DFT results

BiMoO4Br (C2/m) | DFT-r2SCAN | distance to the convex hull 12 meV/atom | crystal binding energy relative to isolated atoms 4.65 eV per atom | mass density 5.49 g/cm³ | DFT+SOC formation energy -1.630 eV per atom
Gd3BiO4I4 (Amm2) | r2SCAN+rVV10 | electron effective mass along a 1.7 m_0 | electron mass parallel to the b-axis 10 m_0 | effective electron mass in the c direction 39 m_0
NiPd2Zn3 (P-3m1) | DFT-r2SCAN | reflectivity for light of wavelength 450 nm 53 % | reflectivity for light of wavelength 550 nm 57 % | reflectivity for light of wavelength 633 nm 56 % | reflectivity for light of wavelength 650 nm 56 %
Cs4Pm3TbSe8 (R-3m) | r2SCAN+rVV10 shifted to the HSE06 gap | refractive index in the long-wavelength limit 2.29 | ε_inf 5.26 | refractive index at a wavelength of 589 nm 2.45 | birefringence in the long-wavelength limit 0.086 | double refraction for 589 nm light 0.124 | direct optical absorption onset E_onset at 1 μm⁻¹ 3.10 eV